Computed values

4H-carborundum, phosphorus–fluorine complex (PC–FC), 4H polytype, charge +1, spin 1/2, on the quasi-cubic site of C and the quasi-cubic site of C, about C1 symmetry, nucleus: Si with 2 C at 1.86 to 1.89 Å, 1 P at 2.24 Å and 1 Si at 2.48 Å, 3.19 Å from the atom with the most spin by r2SCAN on HSE06 geometries (remark: rough, as it's sensitive to the k-mesh; the isotropic part lacks core polarization) -> ²⁹Si Fermi contact term -4.01 MHz, anisotropic ²⁹Si hyperfine constant b (A∥ = a + 2b) -7.37 MHz